Simulation summary

Crystal; System; Theory; Remark; Result
WS2 (4 layers, stacking order AbA BcB CaC AcA); registry given bottom first, anions in caps; HSE06 on r2SCAN+rVV10 geometries; not checked against measurements; "average electrostatic potential at the atoms of layer 2 relative to those of layer 1 (layers numbered from the bottom) -42.0 mV; average electrostatic potential at the atoms of layer 3 relative to those of layer 2 (layers numbered from the bottom) -49.5 mV; average electrostatic potential at the atoms of layer 4 relative to those of layer 3 (layers numbered from the bottom) -6.5 mV"
5-layer MoS2 slab with the stacking sequence AbA-CaC-AbA-CaC-AbA; registry given bottom first, anions in caps; optB86b-vdW; not checked against measurements; "average electrostatic potential at the atoms of layer 2 relative to those of layer 1 (layers numbered from the bottom) 65.8 mV; average electrostatic potential at the atoms of layer 3 relative to those of layer 2 (layers numbered from the bottom) -56.8 mV; average electrostatic potential at the atoms of layer 4 relative to those of layer 3 (layers numbered from the bottom) 56.8 mV; average electrostatic potential at the atoms of layer 5 relative to those of layer 4 (layers numbered from the bottom) -65.8 mV"
5-layer stack of BN in Ab Bc Ca Ac Cb stacking; registry given bottom first, anions in caps; LDA; not checked against measurements; "average electrostatic potential at the atoms of layer 2 relative to those of layer 1 (layers numbered from the bottom) 163.6 mV; average electrostatic potential at the atoms of layer 3 relative to those of layer 2 (layers numbered from the bottom) 145.7 mV; average electrostatic potential at the atoms of layer 4 relative to those of layer 3 (layers numbered from the bottom) 7.0 mV; average electrostatic potential at the atoms of layer 5 relative to those of layer 4 (layers numbered from the bottom) 129.4 mV"
5-layer stack of WSe2 in AbA CaC BcB CbC BcB stacking; registry given bottom first, anions in caps; r2SCAN+rVV10; not checked against measurements; "average electrostatic potential at the atoms of layer 2 relative to those of layer 1 (layers numbered from the bottom) 54.3 mV; sheet density of electrons donated by layer 1 to layer 2 above -1.48 ×10¹² cm⁻²; average electrostatic potential at the atoms of layer 3 relative to those of layer 2 (layers numbered from the bottom) 48.1 mV; sheet density of electrons donated by layer 2 to layer 3 above -1.45 ×10¹² cm⁻²; average electrostatic potential at the atoms of layer 4 relative to those of layer 3 (layers numbered from the bottom) 0.2 mV; sheet density of electrons donated by layer 3 to layer 4 above 0.02 ×10¹² cm⁻²"